First-principles data

[strained cells' levels (r²SCAN, without spin-orbit coupling)] ZrBr₂ (R-3m), temperature: 600, bands: hse06, carriers: electrons, doping: 19: electrons' deformation potential = 2.5 eV
[strained cells' levels (r²SCAN, without spin-orbit coupling)] NaCuSb2 (Pna21), temperature: 900, bands: hse06, carriers: electrons, doping: 19: electrons' deformation potential = 1.3 eV
[strained cells' levels (r²SCAN, without spin-orbit coupling)] Te₅S (C2), temperature: 300, bands: hse06, carriers: electrons, doping: 19: electrons' deformation potential = 2.5 eV
[strained cells' levels (r²SCAN, without spin-orbit coupling)] SnGe3Se4 (R3m), temperature: 900, bands: hse06, carriers: electrons, doping: 19: electrons' deformation potential = 2.7 eV